Computed values

Bi2Te3O10 (space group C2/c) was studied in DFT (LDA), where its calculated smallest direct gap equals 2.723 eV.
Within hybrid DFT (HSE06), Sn3Si5C6Ge2 (space group P3m1) (-0.8% equibiaxial strain in (0001)) is found to have a density of states within about 0.4 eV of the Fermi level of 0.105 states/eV per atom.